At the r2SCAN ΔSCF on r2SCAN+rVV10 geometries level, a C atom (bonded to H and 2 C, and to 2 Mo of the surface) of intact adsorbed hexafluoroacetylacetone (enol) on bare Mo(110) (coverage 0.89 per nm²) (remark: its lab check passed, but had no case like this) shows a C 1s BE (vs. EF, one-point calibration to experiment) of 284.49 eV. According to PBEsol ΔSCF on r2SCAN+rVV10 geometries, a C atom (in C9H24HfN3; bonded to 2 H, N and C; one of 3 alike) of the adsorbed product of the step Hf(NEtMe)4 → Hf(NEtMe)3* + NEtMe* on bare Si(100) in the p(2×2) buckled-dimer reconstruction (at a coverage of 0.85/nm²) (remark: its lab check passed, but had no case like this; the product may have lower forms) has an EB(C 1s) (adsorbate-free surface E_vac = 0, calibrated to one experimental line) of 290.88 eV. At the PBEsol ΔSCF on r2SCAN+rVV10 geometries level, a C atom (in C14H17Ru; bonded to 3 H and C) of the adsorbed product of the step Ru(EtCp)2 → C14H17Ru* + H* (Ru(EtCp)2 dissociates at a C-H bond of an ethyl's CH3) on pristine Ir(111) (at a coverage of 0.98/nm²) (remark: its lab check passed, but had no case like this; the product may have lower forms) shows a C 1s BE (vs. EF, one-point calibration to experiment) of 284.45 eV. According to RPBE ΔSCF on r2SCAN+rVV10 geometries, a C atom (in CH3AlCl; bonded to 3 H and Al) of reacted AlMe2Cl (split into CH3AlCl (on Ni and Si) and CH3 (on Si)) on bare (010) surface of NiSi (space group Pnma, b < a and b < c) (at a coverage of 0.89/nm²) (remark: its lab check passed, but had no case like this; the thin slab distorts; the surface is metastable, as it has a lower form; other products may be lower) has a C 1s BE (vs. EF, one-point calibration to experiment) of 283.46 eV.